Computed values

* In6P4SbAs (C2): PBE excess enthalpy over a mechanical mixture of C2221 In$_3$P$_2$As and C2221 In$_3$P$_2$Sb 4.197 meV/atom